Simulation summary

LiPd7 [Fm-3m] was studied in r2SCAN+DMFT at 600 K with a fixed double counting (remark: with mostly assumed scattering), where its κel (DMFT, PM phase, T = 600 K) equals 79.8 W/m·K.

Within r2SCAN+DMFT at 600 K with a fixed double counting, MnRu3 [P63/mmc] (remark: with mostly assumed scattering) is found to have a κel (DMFT, PM phase, T = 600 K) of 81.6 W/m·K.

Within r2SCAN+DMFT at 600 K with a fixed double counting, Nd2Co2In [Cmmm] (remark: with mostly assumed scattering) is found to have a κel (DMFT, PM phase, T = 600 K) of 21.8 W/m·K.

Ni3In [P63/mmc] was studied in r2SCAN+DMFT at 600 K with a fixed double counting (remark: with mostly assumed scattering), where its κel (DMFT, PM phase, T = 600 K) equals 35.9 W/m·K.

TcCo2Ga4 [P4/mmm] was studied in r2SCAN+DMFT at 600 K with a fixed double counting (remark: with mostly assumed scattering), where its κel (DMFT, PM phase, T = 600 K) equals 32.3 W/m·K.